[RPBE ΔSCF on r2SCAN+rVV10 geometries] pristine iridium (111) substrate, surface Ir atom (bonded to 9 Ir, and to Cl of the adsorbate; level with the adsorbate-free surface's top heavy atom; one of 2 alike) beside intact adsorbed BCl3, at a coverage of 0.98/nm² (remark: its lab check passed, but had no case like this; at best metastable, as a reacted form is lower): Ir 4f7/2 core-level binding energy relative to EF (calibrated against one experimental peak) = 60.59 eV, Ir 4f7/2 binding energy shift relative to the substrate peak = -0.22 eV